Calculated properties

Ruddlesden-Popper barium orthoplumbate was studied in DFT (r2SCAN), where its average effective mass of the heavier carrier equals 2.04 m₀. CsSnI2Cl (Pnma) was studied in r2SCAN+rVV10, where its average effective mass of the heavier carrier equals 1.49 m₀. LiIn2SbSe2 (I-4m2, tetragonal) was studied in r2SCAN+rVV10, where its average effective mass of the heavier carrier equals 0.46 m₀. RuAsP (P2/m, monoclinic) was studied in DFT (r2SCAN), where its average effective mass of the heavier carrier equals 0.72 m₀. Sr5Sb2O2 (Pbam) was studied in r2SCAN+rVV10, where its average effective mass of the heavier carrier equals 0.42 m₀. Within r2SCAN+rVV10, Cs2HfI6 (P-3m1) is found to have an average effective mass of the heavier carrier of 1.92 m₀ and a ratio of the larger to the smaller of the average electron and hole effective masses of 1.35. zinc tetraphosphide (P41212, tetragonal) was studied in DFT (r2SCAN), where its average effective mass of the heavier carrier equals 1.49 m₀. Within DFT (r2SCAN), strontium calcium lead sulfide (SrCaPb2S4) (P21/m, monoclinic) is found to have an average effective mass of the heavier carrier of 0.25 m₀. ZnBe2I4Cl2 (Ibam, orthorhombic) was studied in r2SCAN+rVV10, where its average effective mass of the heavier carrier equals 1.48 m₀ and its ratio of the larger to the smaller of the average electron and hole effective masses equals 1.26. potassium barium antimonide (KBaSb) (P63/mmc, hexagonal) was studied in r2SCAN+rVV10, where its average effective mass of the heavier carrier equals 0.34 m₀. barium lead oxide (BaPb2O3) (R-3m, rhombohedral) was studied in DFT (r2SCAN), where its average effective mass of the heavier carrier equals 0.44 m₀. ordered Ta0.5Nb0.5S4 (Cc, monoclinic) was studied in DFT (r2SCAN), where its average effective mass of the heavier carrier equals 0.90 m₀. Within DFT (r2SCAN), thallium lead oxide (Tl2Pb2O3) (I213, cubic) is found to have an average effective mass of the heavier carrier of 1.13 m₀.